Calculated properties

At the r2SCAN + transition-state theory with r2SCAN vibrations level, niobium trialuminide (I4/mmm) (stoichiometric composition, Strukturbericht D0_22) (remark: this method missed its lab check on diffusion in compounds; leaves out a mechanism that could be faster; uses lower magnetic states in which it wasn't relaxed; a lower path may exist) shows a diffusion activation energy Q of Nb in the c direction at 300 °C (net atomic transport, not tracer) of 5.26 eV, a log₁₀(Dc / cm² s⁻¹) for net Nb transport at 100 °C (non-tracer) of -70.8, a log₁₀(Dc / cm² s⁻¹) for net Nb transport at 300 °C (non-tracer) of -46.0, a log₁₀(Dc / cm² s⁻¹) for net Nb transport at 400 °C (non-tracer) of -39.2, a c-axis diffusion prefactor D0 for net mass transport of Nb (non-tracer) of 2 cm²/s and a Va of D_Nb parallel to the c-axis (net-transport diffusivity, not tracer) of 1.65 atomic volumes.